DFT results

Cd4SnS5 [I4/mmm], at 1 GPa
functional: AM05
DOS within ~0.2 eV of E_F: 0.114 states/eV per atom